DFT results

GaAl3O6 [R3], point defect Ge_{Ga}, 1 out of 4 / PBEsol / substitution energy E_sub: 2.9 eV
GeSi9 [R3m], point defect P_{Si} (site 4 of 9), 1 out of 36 / LDA (remark: doubtful: it includes the strain energy of another functional's geometry) / substitution energy E_sub: 0.1 eV
Ge2SiN4 [I-42d], In substituting for Ge, 1 in 8 / LDA (remark: doubtful: it includes the strain energy of another functional's geometry) / substitution energy E_sub: 2.2 eV
B3Al2P5 [Cm], point defect Zn_{Al} (site 1 of 2), 1 out of 6 / PBE / substitution energy E_sub: 0.6 eV
W4S3Se5 [P3m1], point defect N_{S} (site 2 of 3), 1 out of 9 / PBE+D3(BJ) / substitution energy E_sub: 1.7 eV
tin monocarbide (SnC) [P6_3mc], point defect Sb_{Sn} (site 2 of 2), 1 out of 16 / PBE+D3(BJ) (remark: doubtful: it includes the strain energy of another functional's geometry) / substitution energy E_sub: 1.5 eV
BiSbSe2Te, point defect I_{Te} in a sheet, 1 out of 7 / r²SCAN / substitution energy E_sub: 0.1 eV
La2FeCoSi2 [P-4m2], Au substituting for Co, 1 in 4 / SevenNet-l3i5 (machine-learned potential) / substitution energy E_sub: 0.8 eV
Sn3S4Se2 [P-3m1], point defect Al_{Sn} (next to 6 S), 1 out of 12 / PBE+D3(BJ) / substitution energy E_sub: -0.5 eV
HfNbC2 [P4/mmm], point defect Ti_{Hf}, 1 out of 8 / r²SCAN+SOC (remark: doubtful: it includes the strain energy of another functional's geometry) / substitution energy E_sub: 0.2 eV
parascandolaite (potassium trifluoromagnesate), point defect Sb_{Mg}, 1 out of 8 / MACE-MPA-0 (machine-learned potential) / substitution energy E_sub: 6.4 eV
BiSbSeTe2, As substituting for Te (site 2 of 4) in a sheet, 1 in 8 / PBE / substitution energy E_sub: 1.1 eV